DFT results

Task: estimate the DFT (r2SCAN) result for an In atom (bonded to 5 O; 3.65 Å from the defect) at an O vacancy (charge 0; the missing O was bonded to 1 In, 1 Ga and 2 Zn; nearest metals In at 1.7 Å, Zn at 1.9 Å, Zn at 2.1 Å, Ga at 2.6 Å and In at 3.3 Å) in amorphous InGaZnO4 (remark: such values missed their lab check, which had only other elements; a learned potential made the glass).
Answer: ¹¹⁵In NQCC (C_Q) 172 MHz and asymmetry η_Q of the quadrupole coupling tensor 0.76